PBEsol on r²SCAN+rVV10 geometries predicts that the rock-salt polymorph of MgO ((001) film at +1% biaxial strain, space group I4/mmm, pseudocubic axes a ≤ b) (remark: not checked against measurements) has an average Born effective charge of Mg along the a axis of 1.97 e, a site-averaged b-axis Born effective charge of magnesium of 1.97 e, an average c-axis Born charge of magnesium of 1.96 e, an average Born effective charge of O along the a axis of -1.97 e, a site-averaged b-axis Born effective charge of oxygen of -1.97 e and an average c-axis Born charge of oxygen of -1.96 e.

rev-vdW-DF2 gives the reaction Mo((CH3)3CN)2Cl2* + Al(CH3)2* → Mo((CH3)3CN)2Cl* + Al(CH3)2Cl* on Mo(110) (remark: this method puts whole depositions too far uphill) a reaction energy E_rxn, non-interacting separate adsorbates of 0.27 eV.

RPBE//rev-vdW-DF2 predicts that the reaction Ni(CH2CHCH2)(Cp)* → Ni(CH2CHCH2)* + (Cp)* on Ni(111) (remark: the saddle is mainly another motion than the bond's breaking) has a TS energy vs. gas-phase reactant of 1.32 eV.

HSE06 predicts that nitrogen incorporated in place of oxygen in an amorphous InGaZnO4 network quenched at 270 kelvin per picosecond (at an O site originally bonded to Ga at 1.90 Å, Zn at 1.98 Å, Zn at 2.05 Å, In at 2.19 Å) (remark: a learned potential made the glass; not checked against measurements, and a related check on crystals missed; a single hole may be bound too weakly; one site in one model) has a donor ionization energy (+1/0) of 0.80 eV, an acceptor level (0/-1) below Ec of 0.84 eV, a donor level (+1/0) above Ev of 1.82 eV and an acceptor ionization energy (0/-1) of 1.79 eV.

r²SCAN+rVV10 gives a C atom (in C2H4O2; bonded to 3 H and C) of reacted acetic acid (inserted into a surface Si-Si bond) on Si(100)-(2×1), with one NH2 and one H on each dimer, and every NH2 on the same side of the row (coverage 0.85 per nm²) (remark: other products may be lower) a length of the shortest carbon–hydrogen bond of 1.09 Å, a largest bonded C–H distance of 1.10 Å, an interatomic distance between bonded C atoms of 1.52 Å and a height h above the top non-H atom of the adsorbate-free slab of 1.1 Å.

optB88-vdW//rev-vdW-DF2 predicts that RuCl(CO)3 adsorbed on Al-terminated RuAl(100) (remark: the same calculation in rev-vdW-DF2 missed its lab check; some starts fell apart, so it may be short-lived) has an energy of formation from Ru(s), CH4(g), H2O(g), HCl(g) and H2(g) of 2.37 eV.

rev-vdW-DF2 gives the CH3C overlayer on C54 TiSi2(131) (mixed Si/Ti termination, a < b < c) (1.11 nm² cell) (remark: not checked against measurements; a forced packing, past saturation) an adlayer formation energy per adsorbate at 10.9/nm², with gaseous CH4 and H2 as reference states of 2.29 eV.

transition-state theory on rev-vdW-DF2//r²SCAN+rVV10 predicts that the reaction C-H* + RuO4 → C-(RuO4·H)* at a full inhibitor layer of butyl(dimethylamino)dimethylsilane (bound by SiMe2(nBu)(NMe2) + H* → SiC6H15* + C2H7N; 0.7 per nm²) on methylated a-SiO2 slab modeling SiOCH, bearing 2.8 Si-CH3 groups and 1.4 OH groups per nm² (1.45 nm² cell, gas at 10 Pa) (remark: not checked against measurements; one patch of a glass that a learned potential made; the slab may have a lower form; with estimated vibrations) has a lg(k/s⁻¹) for the reaction starting from the adsorbed state, 250 °C of 0.9.

B2GP-PLYP-D3(BJ)//ωB97X-D3(BJ) gives the gas-phase EI fragmentation pathway ReCl4 + e⁻ → ReCl3 + Cl⁺ + 2e⁻ (remark: not checked against measurements) a reaction threshold energy from thermochemistry at 0 K of 16.22 eV.

RPBE//rev-vdW-DF2 predicts that the reaction CH2CH* → CH2C* + H* on Si-terminated TiSi(210) (axes b < c < a) has an energy barrier for the surface reaction from the adsorbed initial state of 0.89 eV.

r²SCAN+rVV10 gives a free-standing Hf0.5Zr0.5O2 slab (parent phase: polar orthorhombic Pca21, orientation: (011), cation layers: 8) (polar axis c, Hf and Zr in alternate planes, with 2 H2O taken up on each face per 37 Å² cell) (remark: not checked against measurements; it may have no barrier to the lower form; only metastable) a cation interlayer relaxation Δd_1,2 vs. bulk (counted from the P+ surface) of -15.9 %, a cation interlayer relaxation Δd_2,3 vs. bulk (counted from the P+ surface) of 9.1 %, a cation interlayer relaxation Δd_3,4 vs. bulk (counted from the P+ surface) of -2.6 %, a cation interlayer relaxation Δd_4,5 vs. bulk (counted from the P+ surface) of 4.4 %, a cation interlayer relaxation Δd_5,6 vs. bulk (counted from the P+ surface) of -4.0 % and a cation interlayer relaxation Δd_6,7 vs. bulk (counted from the P+ surface) of 5.6 %.

HSE06 on r²SCAN geometries gives a Ga atom (bonded to 5 O; 3.31 Å from the defect) at interstitial H (charge -1; as H on metal; nearest metals Ga at 1.5 Å, Ga at 2.1 Å, In at 2.8 Å, Ga at 2.8 Å and In at 2.9 Å) in In-Ga-O in the amorphous phase (In:Ga at. ratio 1:2) (remark: such values missed their lab check; a learned potential made the glass; usually not the lowest form at this charge; the sign means little, as η is near 1) a NQCC C_Q for Ga-71 of 11.1 MHz.

PBE0-D3(BJ) predicts that gaseous Y(iBu)Cl2 has a coordination bond length Y-C, central atom to ligand of 2.286 Å, a coordination bond length Y-Cl, central atom to ligand of 2.466 Å, an IAO partial charge of the central Y atom of 1.25 e and a q_Bader(Y), central atom of 2.07 e.

LAK predicts that NiScSi3 (Cmmm, orthorhombic) (r2SCAN structure, axes c < a < b) has an areal ballistic conductance for transport normal to the (001) plane of 0.466 ×10¹⁵ S/m², an areal ballistic conductance for transport normal to the (100) plane of 0.486 ×10¹⁵ S/m², an areal ballistic conductance for transport normal to the (010) plane of 0.224 ×10¹⁵ S/m², an areal ballistic conductance for transport normal to the (110) plane of 0.478 ×10¹⁵ S/m², an areal ballistic conductance for transport normal to the (101) plane of 0.443 ×10¹⁵ S/m² and an areal ballistic conductance for transport normal to the (011) plane of 0.459 ×10¹⁵ S/m².

PBE0-D3(BJ) predicts that the gas-phase reaction Ru(EtCp)(dmpd) + HF → Ru(dmpd)F + EtCpH (dmpd: 2,4-dimethylpentadienyl) (remark: not checked against measurements; the saddle lies below the separated products; the barrier from the reactants' complex may be much higher) has a ΔH‡ (298 K), one step, relative to separated reactants of 130.0 kJ/mol and a ΔS^‡ of the elementary step at 298 K and 1 bar, vs. separated reactants of -141 J/(mol K).

RPA+rSE@PBEsol//r²SCAN+rVV10 predicts that TiCl4 adsorbed on hydroxylated monoclinic HfO2(001), with 7.6 bridging OH per nm² (coverage 0.95 per nm², intact) (remark: not checked against measurements) has an E_ads (negative for stable adsorption) of -2.36 eV.

harmonic transition-state theory on RPBE//rev-vdW-DF2 gives the reaction CCO* → CO* + C* on Ir(111) precovered with 3.9 CO per nm² (1.03 nm² cell) a 200 °C forward rate constant, log10(k/s⁻¹) of 5.6, a 300 °C forward rate constant, log10(k/s⁻¹) of 6.8, a 400 °C forward rate constant, log10(k/s⁻¹) of 7.7 and a log10 of the reverse rate constant in s⁻¹ at 300 °C, per site at unit coverages of 2.9.

scalar-relativistic ωB97M-V gives the isolated neutral Al–Cr diatomic system (lowest electronic state found, classical scattering by the repulsive part of the potential, by centre-of-mass energy) (remark: not checked against measurements) a momentum-transport cross section for collisions at 100 eV of 3.03 Å², a momentum-transport cross section for collisions at 300 eV of 1.74 Å², a momentum-transport cross section for collisions at 1000 eV of 0.782 Å² and a momentum-transport cross section for collisions at 3000 eV of 0.353 Å².

rev-vdW-DF2//r²SCAN+rVV10 predicts that the reaction N-H* + N-Si(SiCl3)Cl2* → (N)2Si(SiCl3)Cl* + HCl (later ligand exchange; following N-H* + Si2Cl6 → N-Si(SiCl3)Cl2* + HCl; the grafted Si is bonded to one NH of the surface; SiCl3 = trichlorosilyl) on β-Si3N4(0001) with 6.0 NH2 and 6.0 NH per nm² (1.50 nm² cell) (remark: r2SCAN+rVV10 missed its lab check on barriers; may be largely strain; other bonds change too; the saddle may be that of another motion) has a reverse activation barrier measured from the adsorbed final state of 0.81 eV and an overall activation energy, largest rise from any state to a later one, with desorption included of 1.76 eV.

r²SCAN+rVV10//rev-vdW-DF2 predicts that an N,N'-dimethylacetamidinate (Me-amd) adlayer on Al/Rh-terminated RhAl(110) (1.01 nm² cell, Me-amd: N,N'-dimethylacetamidinate) (remark: not checked against measurements) has an average formation energy ΔE_form per adsorbed species at 1.0 adsorbates/nm², with gaseous CH4, NH3 and H2 as references of 3.62 eV, an average formation energy ΔE_form per adsorbed species at 2.0 adsorbates/nm², with gaseous CH4, NH3 and H2 as references of 3.64 eV, an average formation energy ΔE_form per adsorbed species at 3.0 adsorbates/nm², with gaseous CH4, NH3 and H2 as references of 3.76 eV and an average formation energy ΔE_form per adsorbed species at 4.0 adsorbates/nm², with gaseous CH4, NH3 and H2 as references of 3.92 eV.

r²SCAN-D4//ωB97X-D3(BJ) predicts that gaseous MoO (name: molybdenum monoxide) (remark: a ground state's spin is unsure) has an adiabatic IP of 7.67 eV.

r²SCAN+rVV10 predicts that the reaction H* + H* → H2(g) (recombinative desorption) at neighbouring atoms of two dimers in one row (Ge-H and Ge-H) on H-covered Ge(001)-2×1 (2.56 nm² cell) has a ZPE correction to Ea of -0.07 eV and a ZPE contribution to the reaction energy, taken to the separated products of -0.14 eV.

r2SCAN gives 25% Zr-substituted monoclinic HfO2, P21/c, with dopant layers occupying successive neighbouring cation planes perpendicular to c of the polar phase (stress-free, Hf24Zr8O64 cell) (remark: not checked against measurements) a total energy relative to the ferroelectric orthorhombic phase (Pca21) of -58.6 meV per formula unit.

r2SCAN predicts that an In atom (bonded to 5 O; 3.22 Å from the defect) at interstitial H (charge -1; as H on metal; nearest metals Zn at 1.6 Å, In at 2.1 Å, Ga at 2.7 Å, Zn at 2.8 Å and In at 3.2 Å) in amorphous In-Ga-Zn-O (In:Ga:Zn = 2:1:1) (remark: not checked against measurements; a learned potential made the glass; usually not the lowest form at this charge; without the cell's charged background, about 0.2 eV higher per unit of positive charge; with the core hole its sign may differ) has a ΔEB(In 1s, initial state) with respect to the pristine-film In average of -0.21 eV and an In 1s BE shift (initial state only, same atom, defective minus pristine) of 0.05 eV.

PBEsol gives rutile TiO2 with 1 Al for Ti and 1 F for O in 8 formula units (lowest arrangement found, (110) film clamped to the lattice of RuO2, space group Cm) (remark: not checked against measurements) a softest optical mode frequency at Γ (24 atoms per cell, LO-TO splitting not included) of 54 cm^-1 and a highest Γ-point optical phonon frequency (24-atom cell, without LO-TO splitting) of 830 cm^-1.

ωB97M-V//ωB97X-D3(BJ) predicts that gaseous AsH(CF3) (name: hydrido(trifluoromethyl)arsenic) has an arsenic 4p content of the orbital vacated by vertical electron removal of 94 % and a root-mean-square orbital radius r_rms of the electron removed by vertical ionization of 1.5 Å.

rev-vdW-DF2 predicts that CH2C adsorbed on Rh(211) has a minimum adsorbate–surface C–Rh distance of 2.00 Å, a carbon–carbon bond length in the adsorbate of 1.44 Å and a d_max(C-H) within the adsorbate of 1.12 Å.

HSE06 gives near-interfacial oxygen vacancy in the Al2O3/Al0.25Ga0.75N(0001) system (1.1 Å into the amorphous Al2O3 from interface 2, the N face, (000-1), of Al0.25Ga0.75N against Al2O3) (remark: one site in one model; shallow levels aren't counted; a nearby site is lower; a lower state of another sort isn't counted; the defect moves or rebonds away from this site; a lower structure may be missing) an equilibrium charge state with EF = E_VBM of Al0.25Ga0.75N of 2 e and an equilibrium charge state with EF at the conduction band edge of Al0.25Ga0.75N of 0.00 e.

r²SCAN+rVV10 predicts that an isolated Ru adatom on Ru(0001) with 0.25 ML of Co substituted into the surface layer (remark: this method missed its lab check on metal adatoms; the added element's arrangement is assumed) has an adatom adsorption energy E_ads (gas-phase atom as zero, negative if bound) of -5.407 eV.

r²SCAN+rVV10 gives initially bare wurtzite ZnO(10-10), after adsorbing 4.5 HCl per nm² (1.34 nm² cell) an energy of the slab's highest occupied electronic state, with the vacuum level at zero of -7.09 eV and a conduction band minimum of the slab relative to vacuum of -5.73 eV.

transition-state theory on r²SCAN+rVV10 predicts that the reaction pyridine → C5H4N* + H* (by C-H scission) on TiN(111) with a full monolayer of O at the next-layer N lattice sites and 1/3 ML H bonded to O (0.93 nm² cell, gas at 10 Pa) (remark: this method missed its lab check on sticking probabilities; from a constrained structure, not a true saddle; with estimated vibrations) has a log10 of net reaction events per site per second at 150 °C, disregarding competing reactions of -35.5, a log10 of net reaction events per site per second at 250 °C, disregarding competing reactions of -28.7, a log10 of net reaction events per site per second at 350 °C, disregarding competing reactions of -24.1 and a log10 of net reaction events per site per second at 450 °C, disregarding competing reactions of -21.1.

optB88-vdW//rev-vdW-DF2 predicts that CH3C(CH2)OH* on Cu(111) (remark: the same calculation in rev-vdW-DF2 missed its lab check on binding energies) has a harmonic Gibbs free energy of adsorption at 10 Pa and 200 °C of 0.53 eV, a harmonic Gibbs free energy of adsorption at 10 Pa and 300 °C of 0.77 eV and a harmonic Gibbs free energy of adsorption at 10 Pa and 400 °C of 1.01 eV.